Simulation summary

According to PBEsol, the band of the Si-O stretch of O bonded to Hf and Si (mixed with the bend of OH bonded to Hf and Si; the higher in wavenumber of 2 such; one mode per cell) at the reacting site after the step O-H* + O-Hf(OH)3* → (O)2Hf(OH)2* + H2O (earlier: HfCl4 binds at O-H and loses Cl as HCl, then H2O replaces the grafted group's Cl with OH, releasing HCl (three times)) on amorphous SiO2 surface with 4.1 OH groups per nm² (1.5 nm² supercell) (remark: such values missed their lab check in r2SCAN+rVV10; one small patch, and a learned potential made the glass; the product may have lower forms) has an ω_harm of 1046 1/cm.